First-principles data

Within r2SCAN+rVV10, H2 adsorbed on Ru(0001), with a quarter layer of O in hcp hollows (2×2) (coverage 0.99 per nm², intact) (remark: partly dissociated, with a bond stretched by over 18%) is found to have a shortest bond from adsorbate H to surface Ru of 1.75 angstrom and a maximum change in H–H bond length upon adsorption of 0.136 angstrom.